crystal	symmetry	system	theory	remark	principal ¹⁷O hyperfine value (smallest in size) [MHz]	principal ¹⁷O hyperfine value (middle in size) [MHz]	principal ¹⁷O hyperfine value (largest in size) [MHz]	core-polarization part of the isotropic ¹⁷O hyperfine coupling [MHz]
cubic O3Y2	No. 206	H interstitial defect (H_i), charge 0, spin 1/2, about C3 symmetry, nucleus: O with 4 Y at 2.26 to 2.32 Å and 1 H at 2.44 Å, 2.44 Å from the atom with the most spin, mean of 3 alike	HSE06	this charge is never the stable one	-6.90	-7.02	-43.4	10.2
monoclinic HfO2	No. 14	Mo interstitial defect (Mo_i), charge +2, spin 1, about Ci symmetry, nucleus: O with 1 Mo at 2.05 Å and 3 Hf at 2.16 to 2.20 Å, 2.05 Å from the atom with the most spin, mean of 2 alike	HSE06	the ground state is unsure	-3.56	5.21	-6.94	4.13
hexagonal La2O3	P-3m1	vacancy of La next to a vacancy of O, charge -2, spin 1/2, on the O site with 4 La at a mean 2.39 Å, about Cs symmetry, nucleus: O with 4 La at 2.34 to 2.42 Å, 2.34 Å from the atom with the most spin, mean of 2 alike	HSE06	-	-1.59	-1.85	-6.40	0.47
zincite (OZn)	-	P substitutional on O (PO), charge 0, spin 1/2, about C1 symmetry, nucleus: O with 4 Zn at 1.96 to 1.98 Å, 3.3 Å from the atom with the most spin	HSE06	-	-6.03	-6.24	-20.6	3.91
quartz (O2Si)	No. 154	Ir substitutional on Si (IrSi), charge 0, spin 3/2, about C1 symmetry, nucleus: O with 2 Si at 1.60 to 1.61 Å, 4.1 Å from the atom with the most spin	HSE06	-	-0.22	-0.42	-2.50	0.54
MgO	Fm-3m	vacancy of Mg next to interstitial H, charge +1, spin 1, about Cs symmetry, nucleus: O with 5 Mg at 2.05 to 2.09 Å, 3.03 Å from the atom with the most spin, mean of 2 alike	HSE06	HSE06, which gave the structure, may spread the hole too far	1.53	3.59	-23.4	8.07
anatase O2Ti	No. 141	Sn substitutional on Ti (SnTi), charge +1, spin 1/2, about C2v symmetry, nucleus: O with 3 Ti at 1.92 to 1.99 Å, 2.71 Å from the atom with the most spin, mean of 4 alike	HSE06	-	-1.84	-1.97	-23.1	5.88
theta-Al2O3	No. 12	vacancy–vacancy defect pair (VAl–VO), charge -2, spin 1/2, on the Al site with 4 O at a mean 1.77 Å and the O site with 3 Al at a mean 1.83 Å, about Cs symmetry, nucleus: O with 3 Al at 1.75 to 1.85 Å, 1.85 Å from the atom with the most spin, mean of 2 alike	HSE06	-	-32.8	-32.9	-42.6	1.82